DFT results

We ran HSE06 on TaMnO5 (Pnma, No. 62) and found that its calculated VBM–CBM gap is 2.86 eV.